r²SCAN predicts that an O atom (bonded to 1 In, 1 Ga and 1 Zn; 2.48 Å from the defect) at interstitial H (charge -1; as H on metal; nearest metals In at 1.9 Å, In at 2.1 Å, Ga at 2.2 Å, Zn at 3.0 Å and Zn at 3.1 Å) in amorphous In-Ga-Zn oxide (In:Ga:Zn = 5:1:3) (remark: not checked against measurements; a learned potential made the glass; usually not the lowest form at this charge; without the cell's charged background, about 0.2 eV higher per unit of positive charge; with the core hole its sign may differ) has an initial-state O 1s binding-energy shift (relative to its element's mean in the defect-free film) of -0.35 eV and an initial-state O 1s binding-energy shift (relative to the same atom without the defect) of -0.32 eV.
GGA-PBEsol gives a one-layer-thick CuInP2S6 sheet with a CuInP2S6-type crystal structure (at -1% biaxial strain, in a form with the mobile ion in the middle plane, moved towards the other metal, on the polar form's lattice) (remark: not checked against measurements) an energy relative to the polar form of 183.83 meV per 10-atom cell.
RPBE-D3//r2SCAN+rVV10 predicts that Cu(acac)2 adsorbed on α-cristobalite SiO2(101) with 4.9 single silanols per nm² (coverage 0.61 per nm², intact) (remark: the same calculation in r2SCAN+rVV10 missed its lab check) has an adsorption energy (negative if bound) of -1.46 eV.
r²SCAN predicts that copper at the coincidence-lattice interface of molybdenum (110) with the nitrogen-terminated (111) face of TiN (substituting on the most compressed Mo site, one solute atom per 0.98 nm², matched at 14:13 surface cells, rotated by 0.8°, TiN strained by 0.2% and -2.7%) (remark: not checked against measurements; an idealized interface, with no sites tried inside the TiN) has a segregation energy from a substitutional site in bulk Mo (negative if bound) of 0.39 eV.
LAK on r2SCAN geometries predicts that a Zn atom (neighbours O at 1.94, 1.97, 2.00, 2.23 and 2.45 Å; nearest metal Zn at 2.82 Å; 5.32 Å from the defect) at an O vacancy holding one H (charge 0; as H on metal; the missing O was bonded to 1 In, 1 Ga and 2 Zn; nearest metals Ga at 1.8 Å, Zn at 2.3 Å, In at 2.5 Å, Zn at 2.5 Å and Ga at 3.4 Å) in amorphous In-Ga-Zn oxide (In:Ga:Zn = 1:1:2) (remark: not checked against measurements; a learned potential made the glass; the isotropic part lacks core polarization; this form is never the stable one in HSE06) has an isotropic ⁶⁷Zn hyperfine coupling of 7.3 MHz, a principal ⁶⁷Zn hyperfine value (smallest in size) of 6.2 MHz, a principal ⁶⁷Zn hyperfine value (middle in size) of 6.8 MHz and a principal ⁶⁷Zn hyperfine value (largest in size) of 8.9 MHz.
ωB97M-V//PBE0-D3(BJ) predicts that the gas-phase reaction CdCl → Cd + Cl (remark: unsure, as CCSD(T) disagrees) has a bond dissociation enthalpy at 298 K of 199.2 kJ/mol, a Gibbs energy of reaction at 298 K and 1 bar of 176 kJ/mol, a Gibbs energy of reaction at 500 K and 1 bar of 159 kJ/mol and a Gibbs energy of reaction at 700 K and 1 bar of 142 kJ/mol.
CCSD(T)//ωB97X-D3(BJ) predicts that Cl atom elimination from BClBr2 upon gas-phase electron capture to leave the BBr2⁻ anion (remark: not checked against measurements) has a thermochemical threshold energy at 0 K of 3.27 eV.
optB88-vdW//r2SCAN+rVV10 predicts that the reaction Cl* + Si2H6 → H* + SiH2(SiH3)Cl on 2×1 reconstruction of the Si0.5Ge0.5 (100) surface terminated with one chlorine per dimerized atom (cell footprint 1.22 nm²) (remark: r2SCAN+rVV10 missed its lab check on barriers; a lower path may exist; one random arrangement of the alloy) has a transition-state energy (relative to the separated reactants) of 1.02 eV.
RPBE on r2SCAN geometries predicts that interstitial Ni in Ti5Si3 (#193) (remark: not checked against measurements; a lower electronic state may exist) has a solution energy (against bulk Ni) of 0.47 eV.
PBEsol on HSE06 geometries gives a Cr-on-Si substitution in 4H-SiC (#186) (4H polytype, charge 0, spin 1, on the quasi-cubic site of Si, about C3v symmetry) a net spin on all the C atoms of -0.10 electrons, a net spin on all the Cr atoms of 1.95 electrons and a net spin on all the Si atoms of 0.15 electrons.
ωB97X-D3(BJ) gives gaseous SiF3(NMe2)⁺ (doublet, cation of: (dimethylamino)trifluorosilane) a Si-F distance (center to ligand) of 1.554 Å, a Si-N distance of 1.808 Å, a smallest F-Si-F angle of 113 degrees, a largest F-Si-F angle of 114 degrees and a F-Si-N angle of 105 degrees.
ωB97X-D3(BJ) gives gaseous NbFCl4 (name: tetrachlorofluoroniobium) a Nb-F distance of 1.865 Å, a shortest Nb-Cl distance (center to ligand) of 2.254 Å, a longest Nb-Cl distance (center to ligand) of 2.304 Å, a smallest Cl-Nb-Cl angle of 91 degrees, a largest Cl-Nb-Cl angle of 120 degrees and a smallest Cl-Nb-F angle of 89 degrees.
CCSD(T)//ωB97X-D3(BJ) gives the gas-phase dissociative electron attachment e⁻ + PO(OH)2 → PO(OH) + OH⁻ (remark: not checked against measurements) a thermochemical threshold energy at 0 K of 0.55 eV.
a collision-limit estimate on ωB97M(2)//PBE0-D3(BJ) predicts that the gas-phase reaction SeMe(SiH3) → SeMe + SiH3 (remark: not checked against measurements) has a log10 of an upper bound on the high-pressure rate constant in s⁻¹ (200 °C) of -16.8, a log10 of an upper bound on the high-pressure rate constant in s⁻¹ (300 °C) of -10.8 and a log10 of an upper bound on the high-pressure rate constant in s⁻¹ (400 °C) of -6.6.
PBE0-D3(BJ)//ωB97X-D3(BJ) predicts that the gas-phase dissociative ionization e⁻ + MgH(OiPr) → Mg(OiPr)⁺ (rearranged) + H + 2 e⁻ (remark: not checked against measurements) has a thermochemical threshold energy at 0 K of 9.94 eV.
r²SCAN gives ZnO (P63mc) with S on 2.78% of the O sites (1.2×10²¹ cm⁻³) (periodic array of neutral dopants, at the undoped r2SCAN lattice, no spin-orbit coupling) (remark: not checked against measurements) a dopant scattering potential for electrons (rms matrix element times cell volume, between states 0.60 Å⁻¹ apart and 1.05 eV from the band edge) of 36 eV Å³.
r²SCAN predicts that hydrogen interstitial defect in amorphous In-Ga-Zn oxide of metal composition In:Ga:Zn = 2:2:1 (in charge state -1, bonded as H–O(In)3 with O–In distances 2.10, 2.22, 2.44 Å, next O 1.84 Å from H) (remark: a learned potential made the glass; this method's wavenumbers just missed their lab check) has a harmonic O-H stretch wavenumber of 3426 cm-1, a O-H bond length of 0.979 Å and a Bader charge of H of 0.61 e.
r²SCAN predicts that interstitial Zr in monoclinic ZrO2 (P21/c) (charge +2) (remark: such values missed their lab check, which had only other elements) has an initial-state Zr 3d binding-energy shift from the perfect crystal (one atom 3.3 Å from the defect's centre) of 0.41 eV and an initial-state Zr 3d binding-energy shift from the perfect crystal (one atom 4.3 Å from the defect's centre) of 0.46 eV.
r²SCAN predicts that a P-on-Si substitution in beta-Si3N4 (#176) (-1 charge state, P relaxes to an interstitial-like position next to the vacated site) has a displacement of P from the lattice site of 1.39 Å.
GGA-PBEsol gives rutile TiO2 with 2 Ti replaced by Y and 1 oxygen vacancy in a supercell of 8 formula units (lowest-energy arrangement identified, coherent (110) epitaxial film on RuO2, Cm, a ≤ b in the ideal rutile setting, single-domain constant-strain response at 0 K) (remark: the same calculation in r2SCAN+rVV10 missed its lab check; the rutile cell is partly reconstructed; for one orientation of the dopants; the cell is polar, so this may be a frozen ferroelectric's response; r2SCAN+rVV10 missed a lab check of how strain shifts anatase's soft mode; undoped rutile TiO2 comes out much too soft) a polarization induced by 1 MV/cm (normal to the film, in the softer sense) of 1.05 μC/cm² and an energy density stored at 1 MV/cm (normal to the film, in the softer sense) of 0.53 J/cm³.
LAK on r2SCAN geometries predicts that an O atom (bonded to 1 In and 3 Zn; 2.56 Å from the defect) at interstitial H (charge +1; as a hydroxyl; nearest metals Zn at 2.2 Å, Zn at 2.3 Å, In at 2.7 Å, In at 2.8 Å and Zn at 2.9 Å) in a-InZnO (In:Zn = 1:3) (remark: such values missed their lab check; a learned potential made the glass) has a quadrupole coupling C_Q of ¹⁷O of -2.64 MHz.
r2SCAN+rVV10 gives Hf(OEt)4 adsorbed on TiN(111), with a full layer of O in the places of the next N, and H on one O in three (coverage 0.62 per nm², intact) (remark: not checked against measurements; an idealized termination; counts from the monomer, though the vapour can be largely dimers; at best metastable, as a reacted form is lower in r2SCAN+rVV10) an adsorption energy (negative if bound) of -2.63 eV.
r²SCAN predicts that Sn on Ga's site with added F near the interface of amorphous SiO2 on amorphous InGaZnO4 (model 2) (6.3 Å into the amorphous InGaZnO4 from interface 1) (remark: one site in one model; includes a wider rearrangement of the stack; not checked against measurements) has a binding energy (positive if bound) relative to a free F atom (Fermi level at the VBM of amorphous InGaZnO4) of 2.53 eV, a binding energy (positive if bound) relative to a free F atom (Fermi level at mid-gap of amorphous InGaZnO4) of 3.28 eV and a binding energy (positive if bound) relative to a free F atom (Fermi level at the CBM of amorphous InGaZnO4) of 4.04 eV.
r2SCAN+rVV10+SOC gives CH3 on the nitrogen site in freestanding monolayer h-BN (remark: the same atoms are lower as another defect; one charge is never the lowest in HSE06 (negative U); such values missed their lab check) a transition level above valence band (+1/0) of -1.10 eV, a transition level relative to the vacuum level (+1/0) of -7.15 eV, a transition level above valence band (0/-1) of 5.86 eV and a transition level relative to the vacuum level (0/-1) of -0.18 eV.